First-principles data

## perovskite BaTiO3 with 2 substitutional Gd_Ba and 1 V_Ba in 8 formula units, zero-stress geometry in P4mm, lowest-energy atomic arrangement found, axes chosen so that apc ≤ bpc ≤ cpc
PBEsol on r2SCAN+rVV10 geometries results
remark: not checked against measurements; functionals give different forms of the perovskite cell
mean Born effective charge of Ba along a: 2.70 e
mean Born effective charge of Ba along b: 2.70 e
mean Born effective charge of Ba along c: 2.97 e
mean Born effective charge of Gd along a: 4.01 e
mean Born effective charge of Gd along b: 4.01 e
mean Born effective charge of Gd along c: 3.91 e

## periodic (001) heterostructure of alternating BaTiO3 and BaSnO3 perovskite layers, 3 and 1 cation planes in turn, stress-free, space group Amm2, pseudocubic axes a ≤ b
PBEsol on r2SCAN+rVV10 geometries results
remark: not checked against measurements
mean Born effective charge of Ba along a: 2.81 e
mean Born effective charge of Ba along b: 2.81 e
mean Born effective charge of Ba along c: 2.75 e
mean Born effective charge of Ti along a: 5.66 e
mean Born effective charge of Ti along b: 5.66 e
mean Born effective charge of Ti along c: 6.24 e